Computed values

With r2SCAN+rVV10, we obtain for tetragonal InGaSb$_{2}$ (001) [zincblende (100)] deposited on chalcopyrite CuInTe$_{2}$ (001), coincidence cell 3 (remark: not checked against measurements) a valence band lineup (film measured from the substrate) of -0.10 eV and a conduction band lineup (film measured from the substrate) of -0.53 eV.

With DFT-HSE06, we obtain for chalcopyrite CuAlTe$_{2}$ (110) deposited on cubic InAs (110), coincidence cell 3 (remark: this method missed its lab check) a valence band lineup (film measured from the substrate) of 0.05 eV and a conduction band lineup (film measured from the substrate) of 1.87 eV.

With r2SCAN+rVV10 with HSE06 band edges, we obtain for cubic GaP (110) deposited on trigonal La$_{2}$O$_{2}$S (01-11) a valence band lineup (film measured from the substrate) of 1.49 eV and a conduction band lineup (film measured from the substrate) of -0.38 eV.

With r2SCAN+rVV10 with dielectric-dependent hybrid r2SCAN band edges, we obtain for cubic BP (111)A deposited on cubic GaN (111)B, coincidence cell 4 (remark: not checked against measurements) a valence band lineup (film measured from the substrate) of 2.26 eV and a conduction band lineup (film measured from the substrate) of 0.77 eV.

With r2SCAN+rVV10 with HSE06 band edges, we obtain for cubic InP (100) deposited on cubic CuI (100), coincidence cell 2 (remark: not checked against measurements) a valence band lineup (film measured from the substrate) of -0.68 eV and a conduction band lineup (film measured from the substrate) of -1.85 eV.

Calculations on rhombohedral CuInO$_{2}$ (01-12) deposited on cubic GaSb (110) with r2SCAN+rVV10 with HSE06 band edges yield a valence band lineup (film measured from the substrate) of -1.49 eV and a conduction band lineup (film measured from the substrate) of -0.42 eV.

Calculations on orthorhombic SrCO$_{3}$ (001) deposited on orthorhombic ScAlN$_{2}$ (100) [wurtzite (11-20)] with r2SCAN+rVV10 with HSE06 band edges yield a valence band lineup (film measured from the substrate) of -3.32 eV and a conduction band lineup (film measured from the substrate) of -1.12 eV.

With r2SCAN+rVV10 with HSE06 band edges, we obtain for cubic BaS (100) deposited on orthorhombic GeAsSe (001) a valence band lineup (film measured from the substrate) of 0.51 eV and a conduction band lineup (film measured from the substrate) of 1.29 eV.

Calculations on Pnma LaInO3(110) on P63/mmc MoSe2(0001) with r2SCAN+rVV10 with HSE06 band edges yield a valence band lineup (film measured from the substrate) of -0.83 eV and a conduction band lineup (film measured from the substrate) of 2.12 eV.

With DFT-HSE06, we obtain for tetragonal CdSiAs$_{2}$ (101) deposited on tetragonal AgInS$_{2}$ (101), coincidence cell 2 (remark: this method missed its lab check) a valence band lineup (film measured from the substrate) of 0.33 eV and a conduction band lineup (film measured from the substrate) of 0.33 eV.

Calculations on pyroxene-type BiGaO$_{3}$ (001) deposited on cubic MgS (100) with r2SCAN+rVV10 with HSE06 band edges yield a valence band lineup (film measured from the substrate) of -1.00 eV and a conduction band lineup (film measured from the substrate) of -1.90 eV.

With r2SCAN+rVV10 with HSE06 band edges, we obtain for half-Heusler HoNiSb (110) deposited on tetragonal NbO$_{2}$ (100) (remark: 4f levels left out) a valence band lineup (film measured from the substrate) of 0.91 eV and a conduction band lineup (film measured from the substrate) of -0.19 eV.

Calculations on orthorhombic CaSO$_{4}$ (100) deposited on trigonal Te (10-10) with r2SCAN+rVV10 with HSE06 band edges yield a valence band lineup (film measured from the substrate) of -3.90 eV and a conduction band lineup (film measured from the substrate) of 3.91 eV.

Calculations on rhombohedral B$_{6}$As (10-11) deposited on cubic RbI (100) with r2SCAN+rVV10 with HSE06 band edges yield a valence band lineup (film measured from the substrate) of 0.59 eV and a conduction band lineup (film measured from the substrate) of -0.62 eV.

Calculations on I4/mmm Bi2O2Se(112) on I4/mmm BaO2(110) with r2SCAN+rVV10 with HSE06 band edges yield a valence band lineup (film measured from the substrate) of 0.53 eV.

With r2SCAN+rVV10 with HSE06 band edges, we obtain for I4/mmm BaO2(001) on Pm-3m BaSnO3(100) a valence band lineup (film measured from the substrate) of 0.69 eV and a conduction band lineup (film measured from the substrate) of 1.97 eV.